First-principles data

## orthorhombic Sr$_{4}$Pd$_{3}$Ge in Pmm2
r2SCAN results
ω$_{p}$: 2.67 eV
√⟨v_F²⟩: 4.07 ×10⁵ m/s
ρ$_{0}$ × λ: 31.4 ×10⁻¹⁶ Ω m²
minimum plasma energy ħω_p: 1.44 eV
maximum plasma frequency: 3.52 eV
product of resistivity and electron mean free path along the most favourable axis: 20.3 ×10⁻¹⁶ Ω m²

## Zr3CoIn in C2/m
r2SCAN results
ω$_{p}$: 2.13 eV
√⟨v_F²⟩: 2.21 ×10⁵ m/s
ρ$_{0}$ × λ: 26.1 ×10⁻¹⁶ Ω m²
minimum plasma energy ħω_p: 1.37 eV
maximum plasma frequency: 3.03 eV
product of resistivity and electron mean free path along the most favourable axis: 13.9 ×10⁻¹⁶ Ω m²

## tetragonal Sc$_{2}$Ti$_{2}$Ge$_{2}$C in I4/mmm
r2SCAN results
ω$_{p}$: 2.34 eV
√⟨v_F²⟩: 2.60 ×10⁵ m/s
ρ$_{0}$ × λ: 26.1 ×10⁻¹⁶ Ω m²
minimum plasma energy ħω_p: 2.28 eV
maximum plasma frequency: 2.37 eV
product of resistivity and electron mean free path along the most favourable axis: 23.9 ×10⁻¹⁶ Ω m²

## V6Mo5Fe in Immm
r2SCAN results
ω$_{p}$: 5.83 eV
√⟨v_F²⟩: 5.46 ×10⁵ m/s
ρ$_{0}$ × λ: 8.51 ×10⁻¹⁶ Ω m²
minimum plasma energy ħω_p: 5.38 eV
maximum plasma frequency: 6.40 eV
product of resistivity and electron mean free path along the most favourable axis: 7.33 ×10⁻¹⁶ Ω m²

## monoclinic Mg$_{2}$ZrTa$_{3}$N$_{6}$ in C2/m
r2SCAN results
ω$_{p}$: 4.06 eV
√⟨v_F²⟩: 5.03 ×10⁵ m/s
ρ$_{0}$ × λ: 16.4 ×10⁻¹⁶ Ω m²
minimum plasma energy ħω_p: 2.87 eV
maximum plasma frequency: 4.78 eV
product of resistivity and electron mean free path along the most favourable axis: 12.3 ×10⁻¹⁶ Ω m²

## hexagonal ordered Mg$_{2.5}$Zn$_{0.5}$In in P6$_{3}$/mmc
r2SCAN results
ω$_{p}$: 4.81 eV
√⟨v_F²⟩: 8.32 ×10⁵ m/s
ρ$_{0}$ × λ: 18.4 ×10⁻¹⁶ Ω m²
minimum plasma energy ħω_p: 3.99 eV
maximum plasma frequency: 5.17 eV
product of resistivity and electron mean free path along the most favourable axis: 15.5 ×10⁻¹⁶ Ω m²

## monoclinic PdGa$_{6}$Al in C2/m
r2SCAN results
ω$_{p}$: 6.06 eV
√⟨v_F²⟩: 9.06 ×10⁵ m/s
ρ$_{0}$ × λ: 13.0 ×10⁻¹⁶ Ω m²
minimum plasma energy ħω_p: 5.05 eV
maximum plasma frequency: 7.56 eV
product of resistivity and electron mean free path along the most favourable axis: 9.51 ×10⁻¹⁶ Ω m²

## orthorhombic NiRhGe$_{2}$ in Pmc2$_{1}$
r2SCAN results
ω$_{p}$: 3.51 eV
√⟨v_F²⟩: 4.33 ×10⁵ m/s
ρ$_{0}$ × λ: 18.7 ×10⁻¹⁶ Ω m²
minimum plasma energy ħω_p: 2.60 eV
maximum plasma frequency: 4.29 eV
product of resistivity and electron mean free path along the most favourable axis: 14.6 ×10⁻¹⁶ Ω m²

## SrPd3P in P4/nmm
r2SCAN results
ω$_{p}$: 3.29 eV
√⟨v_F²⟩: 4.11 ×10⁵ m/s
ρ$_{0}$ × λ: 20.3 ×10⁻¹⁶ Ω m²
minimum plasma energy ħω_p: 3.24 eV
maximum plasma frequency: 3.39 eV
product of resistivity and electron mean free path along the most favourable axis: 16.7 ×10⁻¹⁶ Ω m²

## Fe3Ir in P63/mmc
r2SCAN results
ω$_{p}$: 3.13 eV
√⟨v_F²⟩: 2.52 ×10⁵ m/s
ρ$_{0}$ × λ: 13.5 ×10⁻¹⁶ Ω m²
minimum plasma energy ħω_p: 2.94 eV
maximum plasma frequency: 3.49 eV
product of resistivity and electron mean free path along the most favourable axis: 12.1 ×10⁻¹⁶ Ω m²

## hexagonal Sr$_{2}$Cu$_{2}$SbAs in P$\bar{6}$m2
r2SCAN results
ω$_{p}$: 0.39 eV
√⟨v_F²⟩: 2.31 ×10⁵ m/s
ρ$_{0}$ × λ: 891 ×10⁻¹⁶ Ω m²
minimum plasma energy ħω_p: 0.18 eV
maximum plasma frequency: 0.46 eV
product of resistivity and electron mean free path along the most favourable axis: 667 ×10⁻¹⁶ Ω m²

## monoclinic Ca$_{4}$NiPt in C2/c
r2SCAN results
ω$_{p}$: 2.44 eV
√⟨v_F²⟩: 3.52 ×10⁵ m/s
ρ$_{0}$ × λ: 31.5 ×10⁻¹⁶ Ω m²
minimum plasma energy ħω_p: 2.16 eV
maximum plasma frequency: 2.77 eV
product of resistivity and electron mean free path along the most favourable axis: 24.7 ×10⁻¹⁶ Ω m²

## tetragonal Ti$_{2}$Ru$_{5}$GeB$_{2}$ in P4/mbm
r2SCAN results
ω$_{p}$: 3.32 eV
√⟨v_F²⟩: 3.42 ×10⁵ m/s
ρ$_{0}$ × λ: 17.1 ×10⁻¹⁶ Ω m²
minimum plasma energy ħω_p: 2.08 eV
maximum plasma frequency: 4.95 eV
product of resistivity and electron mean free path along the most favourable axis: 8.69 ×10⁻¹⁶ Ω m²

## L21 LuCu$_{2}$In
r2SCAN results
ω$_{p}$: 5.39 eV
√⟨v_F²⟩: 7.51 ×10⁵ m/s
ρ$_{0}$ × λ: 13.6 ×10⁻¹⁶ Ω m²

## tetragonal CaMnIrSi$_{2}$ in I$\bar{4}$m2
r2SCAN results
ω$_{p}$: 3.70 eV
√⟨v_F²⟩: 5.60 ×10⁵ m/s
ρ$_{0}$ × λ: 21.3 ×10⁻¹⁶ Ω m²
minimum plasma energy ħω_p: 3.68 eV
maximum plasma frequency: 3.73 eV
product of resistivity and electron mean free path along the most favourable axis: 20.7 ×10⁻¹⁶ Ω m²

## orthorhombic Zr$_{4}$Ga$_{2}$Al$_{9}$Si in Pmmm
r2SCAN results
ω$_{p}$: 4.19 eV
√⟨v_F²⟩: 6.54 ×10⁵ m/s
ρ$_{0}$ × λ: 20.7 ×10⁻¹⁶ Ω m²
minimum plasma energy ħω_p: 2.77 eV
maximum plasma frequency: 4.77 eV
product of resistivity and electron mean free path along the most favourable axis: 16.3 ×10⁻¹⁶ Ω m²

## Y6GeAs2Se3 in C2/m
r2SCAN results
ω$_{p}$: 4.11 eV
√⟨v_F²⟩: 7.70 ×10⁵ m/s
ρ$_{0}$ × λ: 23.1 ×10⁻¹⁶ Ω m²
minimum plasma energy ħω_p: 3.91 eV
maximum plasma frequency: 4.21 eV
product of resistivity and electron mean free path along the most favourable axis: 21.6 ×10⁻¹⁶ Ω m²

## tetragonal SrCa$_{14}$Mg in P4/mmm
r2SCAN results
ω$_{p}$: 2.95 eV
√⟨v_F²⟩: 3.61 ×10⁵ m/s
ρ$_{0}$ × λ: 22.1 ×10⁻¹⁶ Ω m²

## orthorhombic MnFe$_{14}$Ir in Cmmm
r2SCAN results
ω$_{p}$: 4.76 eV
√⟨v_F²⟩: 4.35 ×10⁵ m/s
ρ$_{0}$ × λ: 12.0 ×10⁻¹⁶ Ω m²
minimum plasma energy ħω_p: 4.68 eV
maximum plasma frequency: 4.84 eV
product of resistivity and electron mean free path along the most favourable axis: 10.6 ×10⁻¹⁶ Ω m²

## monoclinic Ca$_{4}$Pt$_{2}$In$_{5}$ in P2/m
r2SCAN results
ω$_{p}$: 4.75 eV
√⟨v_F²⟩: 6.76 ×10⁵ m/s
ρ$_{0}$ × λ: 16.2 ×10⁻¹⁶ Ω m²
minimum plasma energy ħω_p: 4.09 eV
maximum plasma frequency: 5.30 eV
product of resistivity and electron mean free path along the most favourable axis: 13.8 ×10⁻¹⁶ Ω m²

## orthorhombic NbW$_{3}$Mo$_{4}$ in Pmmm
r2SCAN results
ω$_{p}$: 7.06 eV
√⟨v_F²⟩: 8.35 ×10⁵ m/s
ρ$_{0}$ × λ: 8.60 ×10⁻¹⁶ Ω m²
minimum plasma energy ħω_p: 6.93 eV
maximum plasma frequency: 7.14 eV
product of resistivity and electron mean free path along the most favourable axis: 8.41 ×10⁻¹⁶ Ω m²

## La3Al4Ge6 in P-3m1
r2SCAN results
ω$_{p}$: 3.60 eV
√⟨v_F²⟩: 5.74 ×10⁵ m/s
ρ$_{0}$ × λ: 24.0 ×10⁻¹⁶ Ω m²
minimum plasma energy ħω_p: 0.91 eV
maximum plasma frequency: 4.36 eV
product of resistivity and electron mean free path along the most favourable axis: 16.5 ×10⁻¹⁶ Ω m²

## rhombohedral Ir$_{3}$Pt in R$\bar{3}$m
r2SCAN results
ω$_{p}$: 8.14 eV
√⟨v_F²⟩: 5.98 ×10⁵ m/s
ρ$_{0}$ × λ: 4.89 ×10⁻¹⁶ Ω m²
minimum plasma energy ħω_p: 7.03 eV
maximum plasma frequency: 8.65 eV
product of resistivity and electron mean free path along the most favourable axis: 4.34 ×10⁻¹⁶ Ω m²

## hexagonal SrIrGa in P$\bar{6}$m2
r2SCAN results
ω$_{p}$: 4.50 eV
√⟨v_F²⟩: 6.84 ×10⁵ m/s
ρ$_{0}$ × λ: 17.4 ×10⁻¹⁶ Ω m²
minimum plasma energy ħω_p: 3.01 eV
maximum plasma frequency: 5.08 eV
product of resistivity and electron mean free path along the most favourable axis: 14.6 ×10⁻¹⁶ Ω m²

## Sc2SnN in R-3m
r2SCAN results
ω$_{p}$: 3.82 eV
√⟨v_F²⟩: 5.93 ×10⁵ m/s
ρ$_{0}$ × λ: 20.9 ×10⁻¹⁶ Ω m²
minimum plasma energy ħω_p: 1.87 eV
maximum plasma frequency: 4.48 eV
product of resistivity and electron mean free path along the most favourable axis: 15.5 ×10⁻¹⁶ Ω m²

## monoclinic Sr$_{2}$PdInO$_{6}$ in P2$_{1}$/c
r2SCAN results
ω$_{p}$: 1.01 eV
√⟨v_F²⟩: 0.92 ×10⁵ m/s
ρ$_{0}$ × λ: 50.5 ×10⁻¹⁶ Ω m²
minimum plasma energy ħω_p: 0.89 eV
maximum plasma frequency: 1.11 eV
product of resistivity and electron mean free path along the most favourable axis: 43.9 ×10⁻¹⁶ Ω m²

## orthorhombic Ba$_{2}$Ag$_{5}$Ga$_{4}$ in Fmmm
r2SCAN results
ω$_{p}$: 3.43 eV
√⟨v_F²⟩: 4.41 ×10⁵ m/s
ρ$_{0}$ × λ: 20.6 ×10⁻¹⁶ Ω m²
minimum plasma energy ħω_p: 3.32 eV
maximum plasma frequency: 3.49 eV
product of resistivity and electron mean free path along the most favourable axis: 19.5 ×10⁻¹⁶ Ω m²

## tetragonal CaTcIrSi$_{2}$ in I$\bar{4}$m2
r2SCAN results
ω$_{p}$: 2.58 eV
√⟨v_F²⟩: 3.86 ×10⁵ m/s
ρ$_{0}$ × λ: 30.3 ×10⁻¹⁶ Ω m²
minimum plasma energy ħω_p: 1.29 eV
maximum plasma frequency: 3.03 eV
product of resistivity and electron mean free path along the most favourable axis: 22.5 ×10⁻¹⁶ Ω m²

## monoclinic La$_{6}$SbP$_{2}$Se$_{3}$ in C2/m
r2SCAN+rVV10 results
ω$_{p}$: 3.26 eV
√⟨v_F²⟩: 5.50 ×10⁵ m/s
ρ$_{0}$ × λ: 26.7 ×10⁻¹⁶ Ω m²
minimum plasma energy ħω_p: 2.86 eV
maximum plasma frequency: 3.46 eV
product of resistivity and electron mean free path along the most favourable axis: 24.0 ×10⁻¹⁶ Ω m²

## hexagonal PdZn$_{2}$Al in P6$_{3}$/mmc
r2SCAN results
ω$_{p}$: 6.75 eV
√⟨v_F²⟩: 11.2 ×10⁵ m/s
ρ$_{0}$ × λ: 12.5 ×10⁻¹⁶ Ω m²
minimum plasma energy ħω_p: 5.52 eV
maximum plasma frequency: 7.30 eV
product of resistivity and electron mean free path along the most favourable axis: 11.2 ×10⁻¹⁶ Ω m²

## tetragonal Rh$_{5}$AuIn$_{4}$ in P4/mmm
r2SCAN results
ω$_{p}$: 3.84 eV
√⟨v_F²⟩: 5.07 ×10⁵ m/s
ρ$_{0}$ × λ: 19.8 ×10⁻¹⁶ Ω m²
minimum plasma energy ħω_p: 3.28 eV
maximum plasma frequency: 4.09 eV
product of resistivity and electron mean free path along the most favourable axis: 17.1 ×10⁻¹⁶ Ω m²

## monoclinic Sr$_{3}$CaCu in P2$_{1}$/m
r2SCAN results
ω$_{p}$: 2.08 eV
√⟨v_F²⟩: 3.18 ×10⁵ m/s
ρ$_{0}$ × λ: 39.8 ×10⁻¹⁶ Ω m²
minimum plasma energy ħω_p: 1.92 eV
maximum plasma frequency: 2.30 eV
product of resistivity and electron mean free path along the most favourable axis: 35.1 ×10⁻¹⁶ Ω m²